With PBEsol, we obtain for a neutral Ca-on-Co antisite in CaCoC2O6 in R-3 (40-atom cell) a total spin magnetic moment of the cell of 9 μ_B and a largest atomic spin magnetic moment of 2.549 μ_B.
Calculations on Hf substituting for Y in YScO3 in Pnma (1 in 8) with r2SCAN yield a total spin magnetic moment of the cell of 1 μ_B and a largest atomic spin magnetic moment of 0.200 μ_B.
Calculations on neutral Va_Sb in Rb₄Au₂SbBi in Amm2 (32-atom cell) with r2SCAN (remark: doubtful) yield a total spin magnetic moment of the cell of 0.994 μ_B.
Calculations on Sr₄Zn₃SF₁₃ in P-62m (middle pair) with r²SCAN+rVV10 yield a total spin magnetic moment of the cell of 2 μ_B and a largest atomic spin magnetic moment of 0.587 μ_B.